Calculated properties

Compound & Symmetry & Functional & Result \\
\hline
Ag25Bi3O18 & P-3 & r2SCAN & Bader volume averaged over Ag sites 18.7 Å^3; Bader volume averaged over Bi sites 15.8 Å^3; Bader volume averaged over O sites 11.9 Å^3 \\
SrAlSn3 & I4mm & r2SCAN & Bader volume averaged over Sr sites 22.2 Å^3; Bader volume averaged over Al sites 15.8 Å^3; Bader volume averaged over Sn sites 35.2 Å^3 \\